{"formula": "4H-SiC, doped with 10^16.1 cm⁻³ Sc, grown at 2200 °C with anion share 1", "xc": "r2SCAN", "log₁₀ of the free-hole density nh in cm⁻³": 14.71, "acceptor level above the valence band maximum [eV]": 0.357, "base-10 logarithm of the equilibrium solubility in cm⁻³": 18.37, "supersaturation Δμ [eV]": -1.13}